r2SCAN+U predicts that Fe2Mn3Ge3O12 garnet has a bulk modulus of 145 GPa. r²SCAN gives orthorhombic AgMg2Sc (space group Cmcm) a bulk modulus of 59 GPa. r2SCAN+rVV10 gives orthorhombic ZnLa2S4 (space group Pnma) a bulk modulus of 60 GPa. r²SCAN predicts that UOs2 (space group P63/mmc) has a bulk modulus of 229 GPa. r²SCAN predicts that Mg5In3 (space group Cmmm) has a bulk modulus of 46 GPa. r²SCAN predicts that monoclinic Ni4Ti2ZrAs4 (space group Pm) has a bulk modulus of 148 GPa. r²SCAN gives monoclinic HfGd2O5 (space group C2/c) a bulk modulus of 138 GPa. r2SCAN+rVV10 gives monoclinic Al2LaBa2As4 (space group C2/m) a bulk modulus of 48 GPa. r²SCAN gives triclinic AlBaSi5O2N7 (space group P1) a bulk modulus of 164 GPa. r²SCAN gives orthorhombic Sn3IrY4 (space group Pmm2) a bulk modulus of 76 GPa. r²SCAN predicts that trigonal Pt2MgCaGe2 (space group P-3m1) has a bulk modulus of 94 GPa. r2SCAN+rVV10 predicts that monoclinic C6H4BrNO (space group P2_1/c) has a bulk modulus of 13 GPa. r²SCAN gives monoclinic AlGa2Sr2 (space group C2/m) a bulk modulus of 39 GPa. r²SCAN gives monoclinic Sn2In2Au3 (space group C2/m) a bulk modulus of 63 GPa. r²SCAN gives LaYCo2 (space group Amm2) a bulk modulus of 46 GPa. r²SCAN gives rhombohedral RhBi2AgO6 (space group R3) a bulk modulus of 113 GPa. r²SCAN gives tetragonal BiAlPd6 (space group P4/mmm) a bulk modulus of 160 GPa. r²SCAN predicts that monoclinic Zn4Mg7La3 (space group C2/m) has a bulk modulus of 47 GPa. r²SCAN predicts that Ca9Sn3O2 (space group P-3m1) has a bulk modulus of 49 GPa. r²SCAN gives orthorhombic Al2GaRh (space group Cmcm) a bulk modulus of 123 GPa. r²SCAN gives tetragonal HfLa2N2Se2 (space group I4/mmm) a bulk modulus of 103 GPa. r²SCAN gives L21 AlTiPd2 a bulk modulus of 172 GPa. r2SCAN+rVV10 gives monoclinic LiOH·H2O (space group C2/m) a bulk modulus of 39 GPa. r²SCAN gives BaLaInO4 (space group P21/c) a bulk modulus of 109 GPa. r2SCAN+U gives CaFeF5 (space group C2/c) a bulk modulus of 79 GPa. r²SCAN gives hexagonal Al3NiMg3Ge2 (space group P-62m) a bulk modulus of 83 GPa. r²SCAN predicts that hexagonal FeY6Ge2 (space group P-62m) has a bulk modulus of 63 GPa. r²SCAN predicts that tetragonal Pb3Sr5F (space group I4/mcm) has a bulk modulus of 32 GPa. r²SCAN predicts that tetragonal InPtGe (space group P4/nmm) has a bulk modulus of 116 GPa. r²SCAN gives rhombohedral BiIn2Au4Ba (space group R-3m) a bulk modulus of 63 GPa. r²SCAN predicts that tetragonal V5Si3 has a bulk modulus of 203 GPa. r²SCAN predicts that orthorhombic Al3Co (space group Pnma) has a bulk modulus of 128 GPa.